Simulation summary

Task: estimate the r2SCAN+rVV10 shifted to the HSE06 gap result for ZrTl2I5Cl (space group No. 107).
Answer: calculated absorption threshold measured from the band-gap energy 0.35 eV, direct optical absorption onset E_onset at 10 μm⁻¹ 2.93 eV, α at 589 nm (direct transitions only) 0.00 per μm and η_max of an ideal 0.5 μm thick solar cell (direct transitions only) 11.3 %